Crystal & Symmetry & Case & Functional & Remark & VBM depth below vacuum [eV] \\
\hline
silver zinc indium telluride AgZnInTe3 & C222 & (001) surface plane & r2SCAN & - & 5.28 \\
USe2Br2(001) surface & P-1 & - & r2SCAN+rVV10 & - & 5.83 \\
Ge2Te3(001) surface & C2 & - & r2SCAN+rVV10 & - & 5.31 \\
RbCu2VS4 & Ama2 & (010) surface & r2SCAN & - & 4.34 \\
GaCa2SbN4(110) surface & Pmn2_1 & - & r2SCAN & - & 4.04 \\
Cr2P4O13(11-1) surface & P2_1/c & - & r2SCAN+U & - & 6.74 \\
orthorhombic TiNd2O5(210) surface & - & - & r2SCAN & 4f levels left out & 6.31 \\
rhodium tin telluride RhSnTe & P2_1/c & (100) surface plane & r2SCAN+rVV10 & - & 4.99 \\
Ba2YInSe5 & Cmc21 & (010) surface & r2SCAN & - & 5.42 \\
Ca5Ge2N6(11-2) surface & C2/c & - & r2SCAN & - & 3.54 \\
calcium cobalt oxide CaCo2O4 & Pmmn & (201) surface plane, NSP calculation & r2SCAN+U & - & 5.27 \\
wurtz-stannite CdCu2SiS4(010) surface & - & - & r2SCAN & - & 5.28 \\
AgMg2GaSe4 & I-42m & (102) surface & r2SCAN & - & 5.85 \\
monoclinic Y2O3(20-1) surface & C2/m & - & r2SCAN & - & 6.43 \\
AsIO5(20-1) surface & C2/c & - & r2SCAN & - & 7.52 \\
strontium platinum oxide SrPtO3 & Cmcm & (130) surface plane & r2SCAN & - & 3.76 \\
RbGeIO6 & P312 & (0001) surface & r2SCAN & - & 5.14 \\
potassium yttrium telluride KYTe2 & R-3m & (10-14) surface plane & r2SCAN & - & 4.79 \\
silver indium selenide AgIn5Se8 & P-42m & (001) surface plane & r2SCAN & - & 5.70 \\
PS2(10-1) surface & P2_1 & - & r2SCAN+rVV10 & - & 5.75 \\
rubidium aluminum oxide Rb3AlO3 & C2/m & (11-1) surface plane & r2SCAN & - & 2.71 \\
zinc indium tin arsenide ZnIn2SnAs4 & I-42m & (102) surface plane & r2SCAN & - & 5.06 \\
magnesium zinc platinum oxide MgZnPtO4 & P4_122 & (110) surface plane & r2SCAN & - & 5.47 \\
calcium beryllium oxide CaBeO2 & P3_121 & (01-12) surface plane & r2SCAN & - & 5.37 \\